DFT results

According to HSE06, BeMg3SeTeS2 in #8 (under uniaxial strain of +1.6% in the [010] direction) has a computed band gap of 3.5 eV.
At the MACE-MPA-0 (machine-learned potential) level, Ti2VMoN2 in #44 (under uniaxial strain of -1% in the [001] direction) shows a lowest optical-branch frequency at the BZ center (negative for an imaginary mode) of 139.9 1/cm.
According to PET-MAD-S 1.6 (machine-learned potential), GaGeP in #156 has a volume per atom of 21 Å³ per atom.
At the r2SCAN level, Li2MgZnH6 in #146 shows a mean electronic dielectric constant ε∞ of 4.348, a long-wavelength refractive index n∞ averaged over polarisation directions of 2.085 and a double refraction (ne − no) of 0.030.
According to LDA, BaCaSe2 in #166 has a volume per atom of 29 Å³ per atom.
According to TASK, LiBaScAs2 in #119 (at the lattice parameters of LiBaScP2) has a computed band gap of 1.4 eV.
According to r2SCAN, Sn7Si in #160 (under biaxial strain of +1.5% in the (11-20) plane, other dimensions fixed) has an average nearest-neighbor distance of 2.773 angstrom, a shortest bond length from Si to its first coordination sphere of 2.637 angstrom and a largest Si–ligand distance in the first coordination shell of 2.772 angstrom.
According to EAM (force field), W2Ag in #69 has a volume per atom of 17 Å³ per atom.